HISS run on interstitial O near the interface of amorphous HfO2 on amorphous SiO2, 0.3 Å into the amorphous HfO2 from interface 2, bonded to 2 O at charge +2, bonded to 1 Hf + 1 Si at charge -2 (remark: one site in one model; shallow levels aren't counted; includes a wider rearrangement of the stack; probably a metastable form; its depth differs with its charge) finished: equilibrium charge state for E_F = E_VBM of a-HfO2 = 2 e, stable charge state at the CBM of amorphous HfO2 = -2 e
HSE06 run on V_O near the a-HfO2/a-Al2O3 interface, d = 4.1 Å from interface 2 into a-HfO2, local coordination 3 × Hf (remark: one site in one model; shallow levels aren't counted; a lower structure may be missing) finished: equilibrium charge state for E_F = E_VBM of a-HfO2 = 2 e, stable charge state at the CBM of amorphous HfO2 = 0.00 e